| compound | space group | theory | energy of formation [eV per atom] |
|---|---|---|---|
| Pt2Ag | P63/mmc | r²SCAN | -0.02 |